Calculated properties

BaSr2Mn10O17 (space group R-3m) by PBE+U -> net magnetic moment μ 1.40 μB per atom
NiCoFe₂B₂ (space group Cm) by SevenNet-0 (machine-learned potential) -> heat of formation -0.32 eV per atom
Sn3Si3C2Ge4 (space group Pmm2), +2% biaxial strain in the (100) plane by DFT (r2SCAN) -> distance from germanium to the furthest atom in its first coordination sphere 2.602 Å, ε⊥ (normal to the (100) plane) -1.431 %
SnZrHfS₆ (space group P3m1), +2% biaxial strain parallel to (0001) by PBE+D3(BJ) -> unit-cell parameter a 3.704 Å, c 17.10 Å, theoretical density 4.747 g/cm³, average nearest-neighbor distance ⟨dNN⟩ 2.574 Å, d_min(Zr–first shell) 2.571 Å, distance from zirconium to the furthest atom in its first coordination sphere 2.572 Å
NbWSi₄ (space group Cmmm) by WC -> mean density of states in a window of roughly ±0.2 eV centred on EF 0.263 states/eV per atom
PbZrO3 (space group Amm2), +3% biaxial strain in the (001) plane by MACE-MPA-0 (machine-learned potential) -> strain energy per atom 20.10 meV per atom, mean in-plane stress (negative in compression) 6.857 GPa
In₂CS (space group P3m1), +1% biaxial strain parallel to (0001) by DFT (PBEsol) -> unit-cell parameter a 3.828 Å, c 6.590 Å, theoretical density 5.435 g/cm³, average nearest-neighbor distance ⟨dNN⟩ 2.278 Å, d_min(S–first shell) 2.556 Å, distance from sulfur to the furthest atom in its first coordination sphere 2.745 Å
Ba2SrPBi (space group P4/mmm) by DFT-LDA -> compression modulus 38 GPa
ordered Mg₀.₅Zn₀.₅O (space group R3̄m), -1.5% biaxial strain parallel to (0001) by HSE06@PBE -> calculated band-gap energy 4.87 eV; vs measured: Mg0.5Zn0.5O (alloy): band gap = 4.5 eV (film)
Ti₃GeS₄O (space group P6̄m2) by CHGNet 0.3.0 (machine-learned potential) -> stiffness matrix element C44 22.36 GPa, Poisson's ratio from the Hill-averaged bulk and shear moduli 0.367, longitudinal sound velocity vl (polycrystalline) 5.286 km/s, aggregate shear-wave velocity VS 2.420 km/s, Debye temperature from elastic constants 312.9 K
AgGaS₂ (AGS) (space group I4̄2d), fixed AgGaSe₂ cell by HSE06@PBE -> calculated band-gap energy 1.80 eV; vs measured: unstrained AgGaS2 (I-42d): band gap = 2.73 eV
LiBS₂ (lithium metathioborate) (space group P3m1), -2% uniaxial strain parallel to [0001] by DFT (r2SCAN) (remark: doubtful: the k-points may have missed a band edge, or a crossing of bands) -> calculated band-gap energy 1.05 eV
Al₃TiO₆ (space group R3) by rev-vdW-DF2 -> net magnetic moment μ 0.10 μB per atom
MoNbN₂ (space group P3̄m1) by DFT (PBEsol) -> mean density of states in a window of roughly ±0.2 eV centred on EF 0.354 states/eV per atom
Zn3SO2 (space group Cmc21), +1.5% biaxial strain in the (001) plane by DFT (PBE) -> direction-averaged hole mass mh (harmonic mean) 0.431 mₑ, strain energy per atom 3.469 meV per atom, mean in-plane stress (negative in compression) 2.583 GPa
ordered Mg₀.₄Zn₀.₆O (space group Imm2), +0.5% biaxial strain parallel to (001) by DFT (r2SCAN) -> calculated minimum vertical band gap 1.947 eV; vs measured: Mg0.4Zn0.6O (alloy, wurtzite, P63mc): optical gap = 4.35 eV (film, 298 K, approximate, excitonic absorption edge, barrier layers, optical transmittance)